Relaxed structures from a DFT study of the reaction AlCl3 → AlCl2* + Cl* (dissociative adsorption) on bare TiN(100)

They can include metastable forms and reference structures, such as a clean host or a free molecule. Learned potentials proposed many of the starting structures, and made any amorphous part.

A slab (AlCl3N52Ti52), relaxed in r2SCAN+rVV10 with the first 52 atoms held:
108
Lattice="10.77 0 0 0 10.77 0 0 0 22.5" pbc="T T F"
N 0 0 6
Ti 2.071 0.414 6
N 4.142 0.828 6
Ti 6.213 1.243 6
N 8.285 1.657 6
Ti 10.356 2.071 6
N 1.657 2.485 6
Ti 3.728 2.9 6
N 5.799 3.314 6
Ti 7.87 3.728 6
N 9.941 4.142 6
Ti 1.243 4.557 6
N 3.314 4.971 6
Ti 5.385 5.385 6
N 7.456 5.799 6
Ti 9.527 6.213 6
N 0.828 6.628 6
Ti 2.9 7.042 6
N 4.971 7.456 6
Ti 7.042 7.87 6
N 9.113 8.285 6
Ti 0.414 8.699 6
N 2.485 9.113 6
Ti 4.557 9.527 6
N 6.628 9.941 6
Ti 8.699 10.356 6
Ti 0 0 8.112
N 2.071 0.414 8.112
Ti 4.142 0.828 8.112
N 6.213 1.243 8.112
Ti 8.285 1.657 8.112
N 10.356 2.071 8.112
Ti 1.657 2.485 8.112
N 3.728 2.9 8.112
Ti 5.799 3.314 8.112
N 7.87 3.728 8.112
Ti 9.941 4.142 8.112
N 1.243 4.557 8.112
Ti 3.314 4.971 8.112
N 5.385 5.385 8.112
Ti 7.456 5.799 8.112
N 9.527 6.213 8.112
Ti 0.828 6.628 8.112
N 2.9 7.042 8.112
Ti 4.971 7.456 8.112
N 7.042 7.87 8.112
Ti 9.113 8.285 8.112
N 0.414 8.699 8.112
Ti 2.485 9.113 8.112
N 4.557 9.527 8.112
Ti 6.628 9.941 8.112
N 8.699 10.356 8.112
N 10.768 0.001 10.238
Ti 2.068 0.436 10.225
N 4.142 0.832 10.238
Ti 6.21 1.243 10.218
N 8.287 1.662 10.241
Ti 10.368 2.092 10.242
N 1.655 2.486 10.238
Ti 3.706 2.912 10.241
N 5.799 3.315 10.243
Ti 7.887 3.733 10.234
Ti 5.371 5.381 10.235
N 7.454 5.8 10.238
Ti 9.537 6.2 10.222
N 0.831 6.622 10.244
Ti 2.899 7.02 10.22
N 4.97 7.456 10.236
Ti 7.043 7.874 10.216
N 9.113 8.284 10.235
Ti 0.414 8.692 10.222
N 2.486 9.113 10.236
Ti 4.561 9.527 10.215
N 6.628 9.944 10.234
Ti 8.695 10.363 10.215
N 9.946 4.144 10.254
Ti 1.246 4.54 10.332
N 3.311 4.967 10.254
Ti 4.167 0.822 12.231
Ti 8.284 1.645 12.237
Ti 5.816 3.304 12.238
Ti 7.431 5.815 12.233
Ti 0.818 6.708 12.238
Ti 4.975 7.481 12.23
Ti 9.097 8.285 12.227
Ti 2.495 9.128 12.225
Ti 6.63 9.943 12.231
Ti 10.753 10.743 12.232
Ti 1.674 2.368 12.291
Ti 9.846 4.153 12.298
Ti 3.401 5.003 12.297
N 9.517 6.234 12.343
N 2.901 7.062 12.341
N 2.08 0.383 12.354
N 6.216 1.239 12.383
N 10.342 2.056 12.364
N 3.747 2.892 12.364
N 7.857 3.729 12.394
N 5.395 5.397 12.392
N 7.04 7.879 12.383
N 0.411 8.698 12.392
N 4.562 9.53 12.383
N 8.694 10.355 12.382
N 1.243 4.554 12.57
Al 1.293 4.302 14.41
Cl 1.708 2.234 14.929
Cl 10.066 4.675 15.115
Cl 2.995 5.41 15.116

A slab (AlCl3N52Ti52), relaxed in r2SCAN+rVV10 with the first 52 atoms held:
108
Lattice="10.77 0 0 0 10.77 0 0 0 22.5" pbc="T T F"
N 0 0 6
Ti 2.071 0.414 6
N 4.142 0.828 6
Ti 6.214 1.243 6
N 8.285 1.657 6
Ti 10.356 2.071 6
N 1.657 2.485 6
Ti 3.728 2.9 6
N 5.799 3.314 6
Ti 7.87 3.728 6
N 9.942 4.142 6
Ti 1.243 4.557 6
N 3.314 4.971 6
Ti 5.385 5.385 6
N 7.456 5.799 6
Ti 9.527 6.214 6
N 0.828 6.628 6
Ti 2.9 7.042 6
N 4.971 7.456 6
Ti 7.042 7.87 6
N 9.113 8.285 6
Ti 0.414 8.699 6
N 2.485 9.113 6
Ti 4.557 9.527 6
N 6.628 9.942 6
Ti 8.699 10.356 6
Ti 0 0 8.112
N 2.071 0.414 8.112
Ti 4.142 0.828 8.112
N 6.214 1.243 8.112
Ti 8.285 1.657 8.112
N 10.356 2.071 8.112
Ti 1.657 2.485 8.112
N 3.728 2.9 8.112
Ti 5.799 3.314 8.112
N 7.87 3.728 8.112
Ti 9.942 4.142 8.112
N 1.243 4.557 8.112
Ti 3.314 4.971 8.112
N 5.385 5.385 8.112
Ti 7.456 5.799 8.112
N 9.527 6.214 8.112
Ti 0.828 6.628 8.112
N 2.9 7.042 8.112
Ti 4.971 7.456 8.112
N 7.042 7.87 8.112
Ti 9.113 8.285 8.112
N 0.414 8.699 8.112
Ti 2.485 9.113 8.112
N 4.557 9.527 8.112
Ti 6.628 9.942 8.112
N 8.699 10.356 8.112
N 0.003 -0.001 10.234
Ti 2.073 0.418 10.217
N 4.143 0.829 10.243
Ti 6.209 1.258 10.235
N 8.284 1.658 10.235
Ti 10.354 2.067 10.216
N 1.66 2.486 10.237
Ti 3.741 2.921 10.24
Ti 7.848 3.729 10.22
N 9.942 4.141 10.235
Ti 1.265 4.56 10.225
N 3.314 4.972 10.238
N 7.45 5.796 10.244
Ti 9.521 6.214 10.222
N 0.83 6.629 10.238
Ti 2.92 7.03 10.24
Ti 7.029 7.86 10.221
N 9.112 8.285 10.235
Ti 0.421 8.702 10.215
N 2.49 9.111 10.241
Ti 4.561 9.51 10.235
N 6.629 9.944 10.238
Ti 8.702 10.355 10.216
N 5.796 3.318 10.254
Ti 5.369 5.382 10.333
N 4.973 7.452 10.254
Ti 4.133 0.81 12.238
Ti 8.309 1.655 12.229
Ti 1.651 2.46 12.231
Ti 9.957 4.133 12.224
Ti 7.537 5.809 12.238
Ti 0.802 6.645 12.231
Ti 9.114 8.299 12.227
Ti 2.472 9.113 12.236
Ti 6.643 9.967 12.232
Ti 0.001 10.766 12.23
Ti 5.83 3.226 12.298
N 7.891 3.726 12.34
Ti 3.196 4.955 12.291
Ti 4.982 7.552 12.297
N 7.063 7.881 12.342
N 2.068 0.412 12.382
N 6.225 1.232 12.393
N 10.358 2.066 12.382
N 3.721 2.881 12.364
N 1.211 4.547 12.354
N 9.527 6.217 12.392
N 2.885 7.055 12.363
N 0.413 8.704 12.382
N 4.557 9.541 12.394
N 8.708 10.357 12.381
N 5.382 5.385 12.569
Al 5.13 5.333 14.408
Cl 3.061 4.925 14.928
Cl 6.229 3.624 15.112
Cl 5.504 7.327 15.12

A slab (AlCl3N52Ti52), relaxed in r2SCAN+rVV10 with the first 52 atoms held:
108
Lattice="10.77 0 0 0 10.77 0 0 0 22.5" pbc="T T F"
N 0 0 6
Ti 2.071 0.414 6
N 4.142 0.828 6
Ti 6.213 1.243 6
N 8.285 1.657 6
Ti 10.356 2.071 6
N 1.657 2.485 6
Ti 3.728 2.9 6
N 5.799 3.314 6
Ti 7.87 3.728 6
N 9.941 4.142 6
Ti 1.243 4.557 6
N 3.314 4.971 6
Ti 5.385 5.385 6
N 7.456 5.799 6
Ti 9.527 6.213 6
N 0.828 6.628 6
Ti 2.9 7.042 6
N 4.971 7.456 6
Ti 7.042 7.87 6
N 9.113 8.285 6
Ti 0.414 8.699 6
N 2.485 9.113 6
Ti 4.557 9.527 6
N 6.628 9.941 6
Ti 8.699 10.356 6
Ti 0 0 8.112
N 2.071 0.414 8.112
Ti 4.142 0.828 8.112
N 6.213 1.243 8.112
Ti 8.285 1.657 8.112
N 10.356 2.071 8.112
Ti 1.657 2.485 8.112
N 3.728 2.9 8.112
Ti 5.799 3.314 8.112
N 7.87 3.728 8.112
Ti 9.941 4.142 8.112
N 1.243 4.557 8.112
Ti 3.314 4.971 8.112
N 5.385 5.385 8.112
Ti 7.456 5.799 8.112
N 9.527 6.213 8.112
Ti 0.828 6.628 8.112
N 2.9 7.042 8.112
Ti 4.971 7.456 8.112
N 7.042 7.87 8.112
Ti 9.113 8.285 8.112
N 0.414 8.699 8.112
Ti 2.485 9.113 8.112
N 4.557 9.527 8.112
Ti 6.628 9.941 8.112
N 8.699 10.356 8.112
N 10.767 0.004 10.246
Ti 2.063 0.438 10.216
N 4.143 0.828 10.238
Ti 6.223 1.25 10.225
Ti 10.364 2.087 10.243
Ti 3.705 2.893 10.214
Ti 1.247 4.532 10.205
N 3.319 4.97 10.238
Ti 5.405 5.384 10.231
Ti 9.519 6.194 10.235
N 0.829 6.624 10.243
Ti 2.9 7.041 10.219
N 4.971 7.455 10.238
Ti 7.046 7.854 10.234
N 9.114 8.287 10.243
Ti 0.416 8.702 10.219
N 2.484 9.119 10.237
Ti 4.554 9.528 10.221
N 6.627 9.939 10.239
Ti 8.695 10.379 10.236
N 8.289 1.664 10.259
N 1.657 2.485 10.27
N 5.802 3.315 10.25
Ti 7.896 3.731 10.302
N 9.943 4.141 10.252
N 7.462 5.795 10.254
Ti 0.011 0.006 12.244
Ti 4.142 0.821 12.235
Ti 5.754 3.309 12.237
Ti 3.306 4.97 12.233
Ti 0.838 6.655 12.236
Ti 4.95 7.459 12.235
Ti 9.124 8.298 12.238
Ti 2.487 9.111 12.229
Ti 6.616 9.92 12.235
N 2.076 0.395 12.329
N 6.196 1.232 12.346
Ti 8.259 1.576 12.315
N 10.369 2.06 12.336
N 3.748 2.901 12.335
Ti 10.066 4.164 12.313
N 5.368 5.386 12.347
Ti 7.42 5.869 12.313
N 7.847 3.724 12.436
N 1.265 4.574 12.352
N 9.542 6.236 12.355
N 2.9 7.045 12.382
N 7.034 7.882 12.388
N 0.42 8.7 12.382
N 4.549 9.526 12.381
N 8.7 10.343 12.388
Ti 1.69 2.457 12.493
Al 8.519 3.852 14.315
Cl 1.78 2.389 14.81
Cl 7.962 1.828 14.987
Cl 7.229 5.515 14.99

A slab (AlCl3N52Ti52), relaxed in r2SCAN+rVV10 with the first 52 atoms held:
108
Lattice="10.77 0 0 0 10.77 0 0 0 22.5" pbc="T T F"
N 0 0 6
Ti 2.071 0.414 6
N 4.142 0.828 6
Ti 6.213 1.243 6
N 8.285 1.657 6
Ti 10.356 2.071 6
N 1.657 2.485 6
Ti 3.728 2.9 6
N 5.799 3.314 6
Ti 7.87 3.728 6
N 9.941 4.142 6
Ti 1.243 4.557 6
N 3.314 4.971 6
Ti 5.385 5.385 6
N 7.456 5.799 6
Ti 9.527 6.213 6
N 0.828 6.628 6
Ti 2.9 7.042 6
N 4.971 7.456 6
Ti 7.042 7.87 6
N 9.113 8.285 6
Ti 0.414 8.699 6
N 2.485 9.113 6
Ti 4.557 9.527 6
N 6.628 9.941 6
Ti 8.699 10.356 6
Ti 0 0 8.112
N 2.071 0.414 8.112
Ti 4.142 0.828 8.112
N 6.213 1.243 8.112
Ti 8.285 1.657 8.112
N 10.356 2.071 8.112
Ti 1.657 2.485 8.112
N 3.728 2.9 8.112
Ti 5.799 3.314 8.112
N 7.87 3.728 8.112
Ti 9.941 4.142 8.112
N 1.243 4.557 8.112
Ti 3.314 4.971 8.112
N 5.385 5.385 8.112
Ti 7.456 5.799 8.112
N 9.527 6.213 8.112
Ti 0.828 6.628 8.112
N 2.9 7.042 8.112
Ti 4.971 7.456 8.112
N 7.042 7.87 8.112
Ti 9.113 8.285 8.112
N 0.414 8.699 8.112
Ti 2.485 9.113 8.112
N 4.557 9.527 8.112
Ti 6.628 9.941 8.112
N 8.699 10.356 8.112
N -0.001 0.004 10.24
Ti 2.064 0.442 10.217
N 4.143 0.828 10.242
Ti 6.22 1.261 10.238
Ti 10.357 2.08 10.229
Ti 3.72 2.899 10.219
N 5.791 3.312 10.248
Ti 1.24 4.53 10.221
N 3.316 4.971 10.24
Ti 5.411 5.37 10.241
Ti 9.518 6.207 10.222
N 0.83 6.625 10.237
Ti 2.904 7.039 10.22
N 4.975 7.452 10.244
Ti 7.045 7.858 10.229
N 9.114 8.291 10.241
Ti 0.419 8.705 10.221
N 2.486 9.119 10.237
Ti 4.555 9.528 10.221
N 6.627 9.943 10.241
Ti 8.696 10.376 10.231
N 8.284 1.661 10.264
N 1.654 2.487 10.264
Ti 7.857 3.722 10.306
N 9.935 4.143 10.253
N 7.462 5.793 10.267
Ti 0.018 0.006 12.238
Ti 4.131 0.815 12.238
Ti 3.289 4.976 12.237
Ti 0.83 6.651 12.226
Ti 4.965 7.45 12.241
Ti 9.128 8.307 12.237
Ti 2.489 9.107 12.229
Ti 6.619 9.928 12.237
N 2.074 0.398 12.335
Ti 8.289 1.598 12.346
N 10.367 2.073 12.302
N 3.71 2.896 12.309
Ti 5.717 3.303 12.315
Ti 10.007 4.16 12.264
N 5.37 5.402 12.34
Ti 7.491 5.87 12.335
N 9.55 6.235 12.341
N 6.202 1.222 12.355
N 7.843 3.694 12.422
N 1.241 4.577 12.35
N 2.902 7.046 12.38
N 7.047 7.876 12.401
N 0.422 8.704 12.382
N 4.553 9.524 12.381
N 8.707 10.347 12.376
Ti 1.669 2.477 12.485
Al 7.765 3.952 14.378
Cl 1.687 2.457 14.797
Cl 8.546 1.888 14.894
Cl 5.624 3.416 14.853

A slab (AlCl3N52Ti52), relaxed in r2SCAN+rVV10 with the first 52 atoms held:
108
Lattice="10.77 0 0 0 10.77 0 0 0 22.5" pbc="T T F"
N 0 0 6
Ti 2.071 0.414 6
N 4.142 0.828 6
Ti 6.214 1.243 6
N 8.285 1.657 6
Ti 10.356 2.071 6
N 1.657 2.485 6
Ti 3.728 2.9 6
N 5.799 3.314 6
Ti 7.87 3.728 6
N 9.942 4.142 6
Ti 1.243 4.557 6
N 3.314 4.971 6
Ti 5.385 5.385 6
N 7.456 5.799 6
Ti 9.527 6.214 6
N 0.828 6.628 6
Ti 2.9 7.042 6
N 4.971 7.456 6
Ti 7.042 7.87 6
N 9.113 8.285 6
Ti 0.414 8.699 6
N 2.485 9.113 6
Ti 4.557 9.527 6
N 6.628 9.942 6
Ti 8.699 10.356 6
Ti 0 0 8.112
N 2.071 0.414 8.112
Ti 4.142 0.828 8.112
N 6.214 1.243 8.112
Ti 8.285 1.657 8.112
N 10.356 2.071 8.112
Ti 1.657 2.485 8.112
N 3.728 2.9 8.112
Ti 5.799 3.314 8.112
N 7.87 3.728 8.112
Ti 9.942 4.142 8.112
N 1.243 4.557 8.112
Ti 3.314 4.971 8.112
N 5.385 5.385 8.112
Ti 7.456 5.799 8.112
N 9.527 6.214 8.112
Ti 0.828 6.628 8.112
N 2.9 7.042 8.112
Ti 4.971 7.456 8.112
N 7.042 7.87 8.112
Ti 9.113 8.285 8.112
N 0.414 8.699 8.112
Ti 2.485 9.113 8.112
N 4.557 9.527 8.112
Ti 6.628 9.942 8.112
N 8.699 10.356 8.112
Ti 2.071 0.437 10.215
N 4.142 0.829 10.237
Ti 6.205 1.247 10.218
N 8.287 1.659 10.243
Ti 10.383 2.076 10.205
Ti 3.699 2.895 10.216
N 5.797 3.316 10.242
Ti 7.887 3.747 10.234
Ti 1.227 4.541 10.242
N 3.313 4.968 10.246
Ti 5.404 5.386 10.235
Ti 2.879 7.031 10.233
N 4.967 7.454 10.239
Ti 7.051 7.856 10.227
N 9.117 8.279 10.248
Ti 0.417 8.685 10.228
N 2.486 9.116 10.239
Ti 4.558 9.527 10.22
N 6.627 9.94 10.235
Ti 8.697 10.355 10.222
N 0.001 10.767 10.238
N 1.658 2.485 10.27
N 9.941 4.142 10.252
N 7.462 5.799 10.254
Ti 9.534 6.194 10.307
N 0.826 6.619 10.258
Ti 0.012 0.01 12.232
Ti 4.143 0.831 12.237
Ti 8.264 1.628 12.235
Ti 5.809 3.307 12.233
Ti 3.323 4.956 12.243
Ti 4.947 7.463 12.235
Ti 9.108 8.342 12.242
Ti 2.494 9.124 12.23
Ti 6.615 9.94 12.23
N 2.08 0.397 12.327
N 3.746 2.899 12.329
Ti 9.962 4.015 12.311
N 1.258 4.546 12.335
Ti 7.376 5.82 12.313
Ti 0.896 6.673 12.315
N 7.031 7.89 12.346
N 0.418 8.716 12.347
N 6.211 1.243 12.381
N 10.353 2.043 12.353
N 7.858 3.706 12.355
N 5.373 5.382 12.387
N 9.521 6.24 12.436
N 2.911 7.048 12.388
N 4.556 9.531 12.38
N 8.696 10.354 12.389
Ti 1.694 2.47 12.497
Al 9.66 5.568 14.311
Cl 1.795 2.401 14.811
Cl 7.632 6.128 14.989
Cl 0.547 6.854 14.988
